Computed values

With HSE06, we obtain for Mg3CdB8 [P6/mmm] a N(E) within ~0.4 eV of E_F of 0.171 states/eV per atom, a largest normal-mode wavenumber at the simulation cell's Brillouin-zone center of 792.6 1/cm and a MgB₂–CdB₂ mixing energy (P6/mmm endmembers as reference) of 4.831 meV/atom.
Calculations on Sr₃CaRh₄Sn₄ [I4mm] with MS0 yield a N(E) within ~0.4 eV of E_F of 0.665 states/eV per atom.
Calculations on α-elemental tin with EV93 yield a N(E) within ~0.4 eV of E_F of 0.056 states/eV per atom.
Calculations on RuAsO4 [I41md] with PBEsol+SOC yield a N(E) within ~0.4 eV of E_F of 0.391 states/eV per atom.
Calculations on TaNb₃C₄ [I4/mmm] with r²SCAN yield a N(E) within ~0.4 eV of E_F of 0.341 states/eV per atom and a largest normal-mode wavenumber at the simulation cell's Brillouin-zone center of 599.8 1/cm.
With LDA, we obtain for V₂TeSe₃ [P3̄m1] a N(E) within ~0.4 eV of E_F of 0.756 states/eV per atom, a spin polarization ratio near the Fermi energy of 21.18 % and a largest atomic spin magnetic moment of 1.170 Bohr magnetons.
Calculations on cobalt digermanide (CoGe₂) [I4/mcm] with LDA yield a N(E) within ~0.4 eV of E_F of 0.434 states/eV per atom.
With r²SCAN, we obtain for Cd3HgTl4Cl4 [I-42m] a N(E) within ~0.4 eV of E_F of 0.097 states/eV per atom.
Calculations on TiVB₄ [P6/mmm] (superlattice, 2/2 stacking) with r²SCAN yield a N(E) within ~0.4 eV of E_F of 0.272 states/eV per atom.
With PBEsol, we obtain for FeNi₅Te₆ [R3̄] a N(E) within ~0.4 eV of E_F of 0.740 states/eV per atom, a spin polarization ratio near the Fermi energy of -6.35 %, a polycrystalline shear modulus in the Voigt-Reuss-Hill approximation of 41.65 GPa, a Hill Young's modulus E_H of 111.4 GPa, a largest normal-mode wavenumber at the simulation cell's Brillouin-zone center of 221.8 1/cm and a largest atomic spin magnetic moment of 0.512 Bohr magnetons.
With PBEsol, we obtain for CaPdBr₅ [C2/c] a N(E) within ~0.4 eV of E_F of 0.140 states/eV per atom.
Calculations on aluminium diboride (AlB₂) [P6/mmm] with MN12-L yield a N(E) within ~0.4 eV of E_F of 0.114 states/eV per atom.
With HLE17, we obtain for Sn₄P₇N [R3] a N(E) within ~0.4 eV of E_F of 0.256 states/eV per atom.
Calculations on LaY₃Ni₄ [Cm] with LDA yield a N(E) within ~0.4 eV of E_F of 0.783 states/eV per atom.
Calculations on Ni8Al3C [P422] with PBEsol+SOC yield a N(E) within ~0.4 eV of E_F of 0.689 states/eV per atom.
Calculations on Ti₂TaNbCu₈ [C2/m] with HISS yield a N(E) within ~0.4 eV of E_F of 0.309 states/eV per atom and a TiNbCu₄–TiTaCu₄ mixing energy (Immm endmembers as reference) of 0.335 meV/atom.
With r²SCAN, we obtain for Ni₃PtN [Pm3̄m] a N(E) within ~0.4 eV of E_F of 1.243 states/eV per atom.
With r²SCAN, we obtain for Lu₃Pd₆Ag₂Au [C2/m] a N(E) within ~0.4 eV of E_F of 0.302 states/eV per atom, a largest normal-mode wavenumber at the simulation cell's Brillouin-zone center of 174.1 1/cm and a LuPd₂Ag–LuPd₂Au mixing energy (P4/mmm endmembers as reference) of -0.656 meV/atom.
With r²SCAN, we obtain for anti-CdI2-type Ti2O [P-3m1] a N(E) within ~0.4 eV of E_F of 0.360 states/eV per atom.
With r2SCAN-L, we obtain for Ba₂Rh₄Ga₂AsP [Amm2] a N(E) within ~0.4 eV of E_F of 0.332 states/eV per atom.
With BEEF-vdW, we obtain for MoPdSe4 [P21/c] a N(E) within ~0.4 eV of E_F of 0.641 states/eV per atom.
Calculations on Sr5CaAg4Zn2 [C2/m] with LDA yield a N(E) within ~0.4 eV of E_F of 0.702 states/eV per atom.
With r2SCAN+D3(BJ), we obtain for MoWNb₂S₄Se₄ [Pmm2] a N(E) within ~0.4 eV of E_F of 0.438 states/eV per atom and a largest normal-mode wavenumber at the simulation cell's Brillouin-zone center of 401.5 1/cm.
With LDA, we obtain for CrTiHfN₃ [Imm2] a N(E) within ~0.4 eV of E_F of 0.425 states/eV per atom, a spin polarization ratio near the Fermi energy of -10.37 % and a largest atomic spin magnetic moment of 2.137 Bohr magnetons.